r2SCAN gives the W-O pair (W on Mo's site and interstitial O) in cubic Mo (molybdenum) [Im3̄m] (108-site supercell, 2.05 Å apart, sharing 2 host neighbours, O beside 3 Mo) (remark: not checked against measurements) a binding energy (positive if they attract) of -0.139 eV.
RPBE on rescaled r2SCAN geometries gives the Mn-C pair (Mn on Ru's site and interstitial C) in hexagonal Ru (ruthenium) [P6₃/mmc] (96-site supercell, 1.97 Å apart, sharing 4 host neighbours, C beside 5 Ru) (remark: not checked against measurements; the functionals find different magnetic states) a binding energy (positive if they attract) of 0.312 eV.